crystal; symmetry; method; RI at 589 nm (close to the ab-plane normal); refractive index at 589 nm in a direction 9° from the a axis; refractive index along the b axis at 589 nm
CsRbTlF3; P21/m; r2SCAN shifted to the HSE06 gap; 1.67; 1.71; 1.73